Within PBEsol, the (0 0 1) surface plane of calcium peroxide [Immm] (13.7 Å film) is found to have an ionisation energy of 3.89 eV.

Within HSEsol, the (101̄0) surface plane of MgCd₂Se₃ [P3̄m1] (10.3 Å film) is found to have an ionisation energy of 5.40 eV.

Within r2SCAN+D3(BJ), the (010) surface of Cu2ZnSiS3Se [Cm] (7.4 Å film) is found to have an ionisation energy of 5.76 eV.

The (0 0 1) surface plane of calcium metavanadate [C2/c] (8.3 Å film) was studied in PBEsol, where its ionisation energy equals 6.81 eV.

The (1 0 0) surface plane of MgCd₂SSe₂ [Cmc2₁] (18.9 Å film) was studied in r2SCAN+D4, where its ionisation energy equals 6.43 eV.

The (110) surface of BaGeP2 [I-42d] (15.2 Å film) was studied in HISS, where its ionisation energy equals 4.37 eV.

Within TASK, the (11-20) surface of LiAuC2 [P-6m2] (16.9 Å film) is found to have an ionisation energy of 6.03 eV.

Within PBEsol, the (101) surface of K2OsO2Cl4 [I4/mmm] (5.4 Å film) is found to have an ionisation energy of 5.97 eV.

Within rev-vdW-DF2, a 2D sheet of CdCl2-type cadmium bromide (2 layers) is found to have an ionisation energy of 7.35 eV.

Within r2SCAN, the (0 0 1) surface plane of tin dioxide [Fd3̄m] (4.5 Å film) is found to have an ionisation energy of 6.59 eV. In experiments on SnO2 (P42/mnm), the ionisation energy is 7.9 eV (valence band maximum relative to vacuum).

A 2D sheet of Hf₃Ti₂S₁₀ [C2/m] (2 layers) was studied in HSE06+D3(BJ), where its ionisation energy equals 6.72 eV.

Within r2SCAN+rVV10, the (0 0 1) surface plane of monoclinic ferric arsenate (11.0 Å film) (remark: not the ground state) is found to have an ionisation energy of 6.73 eV.

Within LDA, a 2D sheet of CaPS₃ [R3̄] (3 layers) is found to have an ionisation energy of 7.01 eV.

The (0 1 0) surface plane of Ge₃SSeTe [Cm] (7.9 Å film) was studied in PBEsol, where its ionisation energy equals 4.83 eV.

Within rVV10, a sheet of VSe2H [R3m] (1 layer) is found to have an ionisation energy of 5.90 eV.

Within vdW-DF-cx, the (1 0 0) surface plane of CsRbPdSe₂ [Imm2] (15.3 Å film) is found to have an ionisation energy of 2.68 eV.

Within N12, the (10-11) surface of SrAg2Te2 [P-3m1] (3.5 Å film) is found to have an ionisation energy of 3.97 eV.

A 2D sheet of In₂Ga₄Te₅Se [Cm] (2 layers) was studied in mTASK (remark: doubtful), where its ionisation energy equals 4.99 eV.

The (1 0 0) surface plane of MgPb₄Se₅ [C2/m] (12.2 Å film) was studied in r2SCAN, where its ionisation energy equals 4.55 eV.

Within r2SCAN, the (0 1 0) surface plane of CaCuBi [Pnma] (6.9 Å film) is found to have an ionisation energy of 3.96 eV.

The (11-20) surface of In5NP2Sb2 [R3m] (8.4 Å film) was studied in rev-vdW-DF2, where its ionisation energy equals 5.03 eV.

The (0 1 0) surface plane of Tl₂HfSe₃ [P2₁/m] (5.9 Å film) was studied in EV93, where its ionisation energy equals 4.90 eV.

The (1 0 0) surface plane of Ba₂TiSe₄ [I4/mmm] (7.4 Å film) was studied in HSE06 (remark: doubtful: the cell's symmetry or starting geometry may have kept it from a lower structure), where its ionisation energy equals 4.47 eV.

A sheet of Hf3PtSe8 [C2/m] (2 layers) was studied in N12, where its ionisation energy equals 5.06 eV.